Compound & System & Method & Remark & Result \\
\hline
P4/mmm TiAl(101) on top of Fm$\bar{3}$m Ni(111) & - & r2SCAN+rVV10 & - & ideal work of separation 4.74 J/m2; shortest nearest-neighbour distance across the interface 2.27 Å; work function of TiAl minus that of Ni -0.54 eV \\
amorphous BaO on GaP & - & r2SCAN with hybrid band edges & a learned potential made the glass; this method failed its lab check & conduction band step from GaP to BaO 0.164 eV; valence band step from BaO to GaP 1.295 eV \\
P$\bar{3}$m1 ZrTe$_{2}$(0001) on top of Pnnm Bi$_{2}$O$_{2}$S(021) & - & r2SCAN+rVV10 & - & shortest nearest-neighbour distance across the interface 3.56 Å; interfacial dipole 0.04 eV \\
Pmc2$_{1}$ InGaN$_{2}$(110) [wurtzite (10-10)] on top of Pmn2$_{1}$ Ag$_{3}$PSe$_{4}$(110) & - & r2SCAN+rVV10 & - & ideal work of separation 0.93 J/m2; shortest nearest-neighbour distance across the interface 2.15 Å; interfacial dipole -0.27 eV \\
Cd$_{2}$SeTe(001) with a Hf$_{5}$Sn$_{3}$ overlayer & - & r2SCAN & - & interfacial energy γ 0.01 J/m2 \\
CdTe/Hg$_{0.625}$Cd$_{0.375}$Se$_{0.0625}$Te$_{0.9375}$ heterostructure, coherently strained to (001)-oriented CdTe & - & HSE06 + SOC & - & conduction band step from CdTe to Hg$_{0.625}$Cd$_{0.375}$Se$_{0.0625}$Te$_{0.9375}$ -0.798 eV; valence band step from Hg$_{0.625}$Cd$_{0.375}$Se$_{0.0625}$Te$_{0.9375}$ to CdTe -0.295 eV; theoretical E$_{g}$(CdTe) 1.266 eV; theoretical E$_{g}$(Hg$_{0.625}$Cd$_{0.375}$Se$_{0.0625}$Te$_{0.9375}$) 0.173 eV \\
Mg(0001) on a Nb$_{2}$O$_{5}$(111) substrate & - & r2SCAN+rVV10 & this method failed its lab check & ideal work of separation 1.28 J/m2; work of adhesion (limited to the metal's work of cohesion) 1.28 J/m2; contact angle 21 degrees \\
R$\bar{3}$m PdCoO$_{2}$(01$\bar{1}$2) on top of Pmn2$_{1}$ Cu$_{2}$HgSiSe$_{4}$(010) & - & r2SCAN+rVV10 & - & shortest nearest-neighbour distance across the interface 2.00 Å; interfacial dipole 0.28 eV \\
In0.4375Ga0.5625P/In0.5625Ga0.4375As0.125P0.875 on GaAs(001) & - & HSE06 + SOC & - & conduction band step from In$_{0.4375}$Ga$_{0.5625}$P to In$_{0.5625}$Ga$_{0.4375}$As$_{0.125}$P$_{0.875}$ -0.143 eV; valence band step from In$_{0.5625}$Ga$_{0.4375}$As$_{0.125}$P$_{0.875}$ to In$_{0.4375}$Ga$_{0.5625}$P -0.137 eV; theoretical E$_{g}$(In$_{0.4375}$Ga$_{0.5625}$P) 1.955 eV; theoretical E$_{g}$(In$_{0.5625}$Ga$_{0.4375}$As$_{0.125}$P$_{0.875}$) 1.674 eV \\
In$_{0.625}$Al$_{0.1875}$Ga$_{0.1875}$P/Ga$_{0.375}$Al$_{0.625}$As heterostructure, coherently strained to (001)-oriented GaAs & - & HSE06 + SOC & - & conduction band step from In0.625Al0.1875Ga0.1875P to Ga0.375Al0.625As 0.148 eV; valence band step from Ga0.375Al0.625As to In0.625Al0.1875Ga0.1875P -0.216 eV; theoretical E$_{g}$(In$_{0.625}$Al$_{0.1875}$Ga$_{0.1875}$P) 2.024 eV; theoretical E$_{g}$(Ga0.375Al0.625As) 1.955 eV \\
I$\bar{4}$2d AgGaSe$_{2}$(101)/I$\bar{4}$2d ZnSnAs$_{2}$(101) & - & r2SCAN+rVV10 with dielectric-dependent hybrid r2SCAN band edges & this method missed its lab check & valence band step from ZnSnAs$_{2}$ to AgGaSe$_{2}$ -1.17 eV; conduction band step from ZnSnAs$_{2}$ to AgGaSe$_{2}$ -0.19 eV \\
Cmc2$_{1}$ Rb$_{2}$S$_{3}$(100) covered by Fm$\bar{3}$m HfB$_{12}$(110) & - & r2SCAN+rVV10 with HSE06 band edges & this method failed a lab check: a barrier's change between two metals on one substrate & n-SBH 1.98 eV; p-SBH 0.42 eV \\
GaAs/Al$_{0.375}$Ga$_{0.625}$As$_{0.625}$P$_{0.375}$ heterostructure, coherently strained to (110)-oriented GaAs & - & HSE06 + SOC & - & conduction band step from GaAs to Al$_{0.375}$Ga$_{0.625}$As$_{0.625}$P$_{0.375}$ 0.314 eV; valence band step from Al$_{0.375}$Ga$_{0.625}$As$_{0.625}$P$_{0.375}$ to GaAs 0.343 eV; theoretical E$_{g}$(GaAs) 1.304 eV; theoretical E$_{g}$(Al$_{0.375}$Ga$_{0.625}$As$_{0.625}$P$_{0.375}$) 1.962 eV \\
P$\bar{6}$m2 NbN(10$\bar{1}$1) on top of P6$_{3}$mc CdS(10$\bar{1}$0) & - & r2SCAN+rVV10 & this method failed a lab check: work of separation & ideal work of separation 2.02 J/m2 \\
InGaAs$_{2}$(001) with a SrSi overlayer & - & r2SCAN & - & interfacial energy γ -0.86 J/m2 \\
I$\bar{4}$2d CdSiAs$_{2}$(110) on top of I$\bar{4}$2d CdGeAs$_{2}$(110), lattice match 3 & - & r2SCAN+rVV10 & - & work of separation W$_{sep}$ 0.97 J/m2; smallest atom-to-atom distance between the two slabs 2.35 Å; interfacial dipole -0.02 eV \\
Fm$\bar{3}$m YSb(100) on top of Imma Zn$_{2}$SnO$_{4}$(001) [spinel (100)] & - & r2SCAN+rVV10 & - & shortest nearest-neighbour distance across the interface 2.15 Å; interfacial dipole 0.09 eV \\
4H-SiC(0001) with a TiPdGe overlayer & - & r2SCAN with HSE06 band edges & this method failed its lab check & n-SBH 0.81 eV; p-SBH 2.32 eV \\
I-42d CdSnP2(110) on I-42d CdGeAs2(110) & - & r2SCAN+rVV10 with dielectric-dependent hybrid r2SCAN band edges & not checked against measurements & valence band step from CdGeAs$_{2}$ to CdSnP$_{2}$ -0.37 eV; conduction band step from CdGeAs$_{2}$ to CdSnP$_{2}$ 0.47 eV \\
GaN covered by amorphous Si$_{0.8}$La$_{0.2}$O$_{1.63}$N$_{0.18}$ & - & dielectric-dependent PBE0 & a learned potential made the glass & theoretical E$_{g}$ of the dielectric 7.478 eV \\
Si(110) with a Ti$_{5}$Si$_{3}$ overlayer, with interfacial Te & - & r2SCAN & - & interfacial energy γ 0.68 J/m2 \\
P2$_{1}$/c MoO$_{2}$(010) on top of P6$_{3}$/mmc MoTe$_{2}$(0001) & - & r2SCAN+rVV10 & this method failed a lab check: work of separation & ideal work of separation 0.29 J/m2 \\
I-42m V3S(101) on P42/mnm TiO2(101) & - & r2SCAN+rVV10 & - & shortest nearest-neighbour distance across the interface 1.92 Å; interfacial dipole -0.63 eV \\
AlTa deposited on amorphous SiO$_{2}$ & - & r2SCAN with HSE06 band edges & a learned potential made the glass; doubtful & p-SBH 5.231 eV \\
P4/mmm TaRu(101) on top of Fd$\bar{3}$m Ge(100) & - & r2SCAN+rVV10 & - & shortest nearest-neighbour distance across the interface 2.50 Å; interfacial dipole 0.41 eV \\
P6$_{3}$/mmc WSe$_{2}$(0001)/P$\bar{3}$m1 MgBr$_{2}$(0001) & - & r2SCAN+rVV10 with HSE06 band edges & - & valence band step from MgBr$_{2}$ to WSe$_{2}$ 2.81 eV; conduction band step from MgBr$_{2}$ to WSe$_{2}$ -1.23 eV \\
Al occupying the Si site at the SiO$_{2}$/Si(001) boundary, graded model & incorporated dose: 1.69x10^14 at/cm2 & r2SCAN & an idealized interface; this method failed its lab check & segregation energy relative to bulk silicon -0.90 eV \\
Ti$_{3}$Pd deposited on amorphous HfO$_{2}$ & - & r2SCAN with HSE06 band edges & a learned potential made the glass; doubtful & p-SBH 4.286 eV \\
P6$_{3}$/mmc AgCoO$_{2}$(0001)/R$\bar{3}$c InF$_{3}$(01$\bar{1}$2) & - & r2SCAN+rVV10 with HSE06 band edges & - & valence band step from InF$_{3}$ to AgCoO$_{2}$ 4.05 eV; conduction band step from InF$_{3}$ to AgCoO$_{2}$ 0.41 eV \\
F$\bar{4}$3m InAs(111)A covered by P6$_{3}$/mmc AuSn(0001) & - & r2SCAN+rVV10 with HSE06 band edges & this method failed a lab check: a barrier's change between two metals on one substrate & n-SBH 0.05 eV; p-SBH 0.24 eV \\
4H-SiC(000$\bar{1}$) with a Sc$_{3}$In overlayer & - & r2SCAN with HSE06 band edges & this method failed its lab check & n-SBH 1.04 eV; p-SBH 2.10 eV \\
crystalline Rh$_{3}$Nb deposited on amorphous ZrO$_{2}$, interfacial oxygen 2 nm⁻² & - & r2SCAN & a learned potential made the glass; this method failed its lab check & EWF 4.391 eV \\